Formula, Case, Theory, Remark, Lattice thermal conductivity κL at 200 K [W/m·K], Lattice thermal conductivity κL at 400 K [W/m·K], Lattice thermal conductivity κL at 600 K [W/m·K]
4H-SiC, "strontium substitutional on silicon (Sr_Si), polytype 4H, cubic (k) Si site, charge state -2, N_def = 1E20 cm^-3, direction-averaged, carrier scattering of phonons omitted", PBEsol (partly with r2SCAN force constants) + T-matrix and Boltzmann transport, "the same calculation in r2SCAN missed its lab check on dopants that give free carriers; the defect's scattering is probably a little low; may not be converged in the phonon mesh; from a small supercell, whose images affect the defect strongly", 190, 107, 79.0